First-principles data

ordered In0.75Ga0.25P (Pm-3m)
functional: HSE06 hybrid DFT
remark: doubtful: the cell and its end members may not have kept one structure
alloy formation enthalpy from the Fm-3m parent compounds InP and GaP: 36.71 meV/atom

ordered In0.25Ga0.75P (Pm-3m)
functional: BEEF-vdW
remark: doubtful: the cell and its end members may not have kept one structure
alloy formation enthalpy from the Fm-3m parent compounds InP and GaP: 39.45 meV/atom